Formula & Symmetry & Functional & Result \\
\hline
ordered Cs$_{1.5}$Rb$_{0.5}$AgSb & #6 & r2SCAN+rVV10 & nearest neighbours (Ag–Sb) 2.69 Å; nearest neighbours (Cs–Sb) 3.80 Å; nearest neighbours (Cs–Rb) 3.82 Å; nearest neighbours (Rb–Sb) 3.82 Å; nearest neighbours (Cs–Ag) 3.86 Å \\
ZrTi2PtN & P4/mmm & r²SCAN & mean Bader charge (Zr) 1.75 e; mean Bader charge (Ti) 1.46 e; mean Bader charge (Pt) -2.65 e; mean Bader charge (N) -2.02 e \\
CuPtPdHf & #119 & r²SCAN & absorption of a small sphere in water (400 to 700 nm) 11 μm²/μm³; absorption of a small sphere in water (700 to 1350 nm) 4.4 μm²/μm³ \\
C$_{15}$H$_{11}$NO$_{2}$ & #2 & r2SCAN+rVV10 & electron effective mass 14.00 electron masses \\
GaIr$_{5}$Sc$_{6}$ & #71 & r²SCAN & field gradient Vzz (Ga) -1.18 ×10²¹ V/m²; field gradient's asymmetry (Ga) 0.05; quadrupole coupling size (Ga) 4.87 MHz; highest NQR line (Ga) 2.44 MHz \\
CaCdFeF6 & P42nm & r2SCAN+U & magnetic moment 0.4 μB per atom \\
SrIrAl5 & P4/mmm & r²SCAN & states at the Fermi level 0.28 per eV per atom \\
Ca2Cu5Al5 & Pmmm & r²SCAN & resistivity times mean free path along worst axis 16.1 ×10⁻¹⁶ Ω m² \\